Calculated properties

| Crystal | Symmetry | Theory | Mixing energy relative to K3SbO4 and Na3SbO4 in the P2/c structure [meV per atom] |
|---|---|---|---|
| KNa5Sb2O8 | P2 | DFT (PBEsol) | 0.404 |